crystal, symmetry, system, theory, N(E) within ~0.4 eV of E_F [states/eV per atom]
Hf3ZrCN2, R3m, "P substituting for N (next to 6 Hf), 1 in 8", r²SCAN, 0.439